Simulation summary

At the G₀W₀@r²SCAN, plus r²SCAN's shift by spin-orbit coupling level, Bi1 O8 Se2 V1 in P2_1/c, #14 (r2SCAN-optimized structure) shows a calculated energy gap of 3.99 eV.

According to r2SCAN, a film of amorphous Al0.7Si0.3O0.66N0.66 on GaN (remark: a learned potential made the glass) has a mass density of the insulator of 2.911 g/cc and an electronic dielectric constant of the gate insulator of 3.334.

According to r²SCAN+rVV10, Mg6IrBi2 in Immm has an electric field gradient (EFG) V_zz at iridium nuclei of -22.5 ×10²¹ V/m², an Ir quadrupolar asymmetry parameter η_Q of 0.37, an abs(C_Q) for Ir of 445 MHz and a highest NQR transition frequency for Ir of 227 MHz.

At the r²SCAN+rVV10 level, GeSe monolayer in contact with RuAl(110) (remark: the sheet didn't stay whole) shows a vertical distance between the monolayer and the surface of 1.992 Å.

At the r²SCAN+rVV10 level, Au1 K1 Te3 in C2/c, #15 shows an electric field gradient (EFG) V_zz at gold nuclei of -43.5 ×10²¹ V/m² and an Au quadrupolar asymmetry parameter η_Q of 0.04.

At the HSE06 level, Si at the P position in Cu1 Mg1 P1 in Pnma, #62 shows an acceptor ionization energy (0/-1) of 0.01 eV and a (0/-1) CTL below the CBM of 0.48 eV.

According to r²SCAN+rVV10, Pt3Bi4Te2 in P31m has an electric field gradient (EFG) V_zz at platinum nuclei of 10.1 ×10²¹ V/m² and a Pt quadrupolar asymmetry parameter η_Q of 0.30.

According to r2SCAN, O6 Se2 Y1 in P2_1/c, #14 has an Y a-axis RMS displacement at 298 K of 0.073 Å, an rms vibrational amplitude of Y in the b direction at 298 K of 0.082 Å, an Y c-axis RMS displacement at 298 K of 0.087 Å, a Se a-axis RMS displacement at 298 K of 0.090 Å, an rms vibrational amplitude of Se in the b direction at 298 K of 0.086 Å and a Se c-axis RMS displacement at 298 K of 0.092 Å.

At the r²SCAN+SOC level, molybdenum iron boride in Immm, #71 shows a MAE/V of 0.22 MJ/m³ and an E_MAE of 0.071 meV per magnetic atom.

According to r²SCAN+rVV10, Cs2 Np2 Pb1 Se6 in C2/m, #12 has a mean Cs Bader volume of 39.0 Å³, a mean Pb Bader volume of 26.4 Å³, a mean Np Bader volume of 20.6 Å³ and a mean Se Bader volume of 37.8 Å³.

According to r2SCAN, CaYIrGa in Amm2 has an electric field gradient (EFG) V_zz at iridium nuclei of 21.6 ×10²¹ V/m², an Ir quadrupolar asymmetry parameter η_Q of 0.30, an abs(C_Q) for Ir of 427 MHz and a highest NQR transition frequency for Ir of 217 MHz.

According to r²SCAN with HSE06's shift, amorphous Ge39Sb22Te39 (remark: a learned potential made the glass; this method failed a lab check: Tauc gap, between like materials) has a calculated Tauc band gap of 0.385 eV.

At the r2SCAN level, In5 Pd1 in Pmma, #51 shows an energy above hull (E_hull) of 39 meV/atom.

According to r2SCAN, the 197Au Mössbauer parameters of Au2 Ga2 La1 Mg1 in P-3m1, #164 has an Au Mössbauer ΔE_Q of 1.55 mm/s, an electric field gradient (EFG) V_zz at gold nuclei of 14.6 ×10²¹ V/m² and an Au quadrupolar asymmetry parameter η_Q of 0.00.

At the r2SCAN level, the 197Au Mössbauer spectrum of La2Ag3AuAl4 in P-4m2 shows an Au Mössbauer ΔE_Q of -1.16 mm/s, an electric field gradient (EFG) V_zz at gold nuclei of -10.9 ×10²¹ V/m² and an Au quadrupolar asymmetry parameter η_Q of 0.00.

According to r²SCAN with HSE06 band edges, antisite Ti on the Zr sublattice in lead zirconate titanate 50/50 in P4mm, #99 (at the allowed chemical potentials that minimize its formation energy) has a defect formation enthalpy with the Fermi energy at midgap of -0.03 eV.

According to r²SCAN+U, Co3 Fe1 Mg1 O8 in C2/m, #12 has a Co 3d PDOS per atom integrated over occupied states of 7.0, an occupied Co 3d band center relative to the valence band maximum of -3.12 eV, a Fe 3d PDOS per atom integrated over occupied states of 5.6, an occupied Fe 3d band center relative to the valence band maximum of -5.86 eV, an O 2p PDOS per atom integrated over occupied states of 5.0 and an occupied O 2p band center relative to the valence band maximum of -3.14 eV.

At the r2SCAN level, Ir1 Rh1 in C2/m, #12 shows a Rh quadrupolar asymmetry parameter η_Q of 0.19, an electric field gradient (EFG) V_zz at iridium nuclei of -1.21 ×10²¹ V/m², an Ir quadrupolar asymmetry parameter η_Q of 0.40, an abs(C_Q) for Ir of 23.9 MHz and a highest NQR transition frequency for Ir of 12.3 MHz.

According to r²SCAN+rVV10 shifted to the HSE06 gap, Cs1 Cu1 Pu1 S3 in Cmcm, #63 has a direct-transition absorption coefficient α(589 nm) of 15 per μm and a η_max of an ideal 0.5 μm thick solar cell (direct transitions only) of 19.2 %.

At the r2SCAN level, Co5 Ga1 S8 in F-43m, #216 shows a calculated energy gap of 0.08 eV.

According to r²SCAN+rVV10, ordered Cd0.5Zn0.5Te in Cm, #8 has a Te a-axis RMS displacement at 298 K of 0.121 Å, an rms vibrational amplitude of Te in the b direction at 298 K of 0.125 Å and a Te c-axis RMS displacement at 298 K of 0.126 Å.

According to r²SCAN+SOC, strontium disulfide in I4/mcm, #140 has an intrinsic S at 900 K of -21 μV/K.

At the r2SCAN level, the 197Au Mössbauer spectrum of ZrNbAu2Ge4 in P4mm shows an Au Mössbauer ΔE_Q of 1.46 mm/s, an electric field gradient (EFG) V_zz at gold nuclei of 13.8 ×10²¹ V/m² and an Au quadrupolar asymmetry parameter η_Q of 0.00.

At the r²SCAN+SOC level, Co1 Ga1 Rh1 Ti1 in F-43m, #216 shows an orbital magnetic moment of rhodium with spins along c of 0.012 Bohr magnetons.

According to r²SCAN+SOC, Y3CuGeS7 in P63 has a σ/τ at zero doping and T = 900 K of 1.6e-05 ×10¹⁸ per Ω m s.

At the HSE06 level, Mn(CO3)(O2) in P1 shows a max abs(m) in Mn atomic spheres of 4.12 Bohr magnetons and a max abs(m) in O atomic spheres of 0.58 Bohr magnetons.

At the r²SCAN with HSE06 band edges level, Zr at the La position in Ag2 La2 O2 Se1 Te1 in P4mm, #99 (Wyckoff position 1b at (0.5, 0.5, 0.6), most favourable chemical potential limit for the defect) shows a formation energy in the +1 charge state with the Fermi level at the valence band maximum of 0.24 eV.

According to r2SCAN, the 197Au Mössbauer parameters of As2 Au1 in Pnnm, #58 has an Au Mössbauer ΔE_Q of -0.63 mm/s, an electric field gradient (EFG) V_zz at gold nuclei of -5.68 ×10²¹ V/m² and an Au quadrupolar asymmetry parameter η_Q of 0.54.

At the r2SCAN level, Rb2Hg2IrO6 in P-1 shows an abs(C_Q) for Hg of 536 MHz, a highest NQR transition frequency for Hg of 271 MHz, an electric field gradient (EFG) V_zz at iridium nuclei of -42.5 ×10²¹ V/m², an Ir quadrupolar asymmetry parameter η_Q of 0.10, an abs(C_Q) for Ir of 840 MHz and a highest NQR transition frequency for Ir of 420 MHz.

According to r²SCAN+rVV10 and r²SCAN, BiS2 in C2/m has a polaron effective mass m*_p (electron) of 0.51 m0.

At the r²SCAN with HSE06 band edges level, a native Ge interstitial in pyrochlore yttrium digermanate in Fd-3m, #227 (at the allowed chemical potentials that minimize its formation energy) (remark: further charges may be stable) shows a formation energy in the +3 charge state with the Fermi level at the valence band maximum of -2.92 eV and a formation energy in the +2 charge state with the Fermi level at the valence band maximum of -0.90 eV.

According to HSE06+SOC, Al0.1875Ga0.8125As0.375Sb0.625/In0.625Al0.375As0.875Sb0.125 on InP(110) has a barrier height for electrons going from Al0.1875Ga0.8125As0.375Sb0.625 to In0.625Al0.375As0.875Sb0.125 of -0.392 eV and a calculated bandgap of Al0.1875Ga0.8125As0.375Sb0.625 of 0.955 eV.